Calculated properties

At the r2SCAN level, Tiᵢ diffusion in ZrC [Fm3̄m] shows a q_Bader(Ti) at the transition state of 1.17 e, a transition-state titanium magnetic moment of 0.45 Bohr magnetons, a defect relaxation volume in the saddle-point configuration of 22.0 Å³, a d_min(Ti-C) at the TS of 1.94 angstrom and a d_min(Ti-Zr) at the TS of 2.24 angstrom.